Compound, Symmetry, Theory, Formation energy from the elements [eV atom⁻¹]
SiSe, Cmcm, vdW-DF-cx, -0.3
V3Re4N5, P-6m2, DFT (r2SCAN), -0.7
MgZr4Pt4Au2Pb4Sn, I-4, r2SCAN+rVV10, -0.6
NbMoAs2S4, P21/c, DFT (PBEsol), -0.8
Co3Ir7, C2/m, DFT (r2SCAN), 0.0
Zr3SnO8, P-43m, DFT (r2SCAN), -3.2
Li2IrGa6As7, C2, r2SCAN+rVV10, -0.3
Mg2GaSbN4, P2/c, r2SCAN+rVV10, -0.5